Calculations on the (Sc(Al)–Zr(Al)) defect complex in wurtzite aluminium nitride (space group P63mc, #186) (charge 0, spin 1/2, about C1 symmetry, nucleus: Al with 4 N at 1.86 to 1.91 Å, 3.08 Å from the atom with the most spin) with HSE06 yield an aluminum-27 nuclear quadrupole coupling eQV_zz/h of 3.38 MHz, an asymmetry parameter η of 0.57, a net spin within the atom's Voronoi cell of 0.071 electrons, a p-orbital spin population in the atom's PAW sphere of 0.006 electrons and a d-orbital spin population in the atom's PAW sphere of 0.008 electrons.
Calculations on the (Y(Al)–O(i)) defect complex in α-aluminum(III) oxide (space group R-3c, #167) (charge -1, spin 1/2, about C1 symmetry, nucleus: Al with 6 O at 1.84 to 2.02 Å, 1.84 Å from the atom with the most spin) with HSE06 (remark: this charge is never the stable one) yield an aluminum-27 nuclear quadrupole coupling eQV_zz/h of -5.17 MHz, an asymmetry parameter η of 0.88, a net spin within the atom's Voronoi cell of -0.008 electrons, a PAW-sphere s spin population of the atom of -0.002 electrons, a p-orbital spin population in the atom's PAW sphere of -0.004 electrons and a d-orbital spin population in the atom's PAW sphere of -0.001 electrons.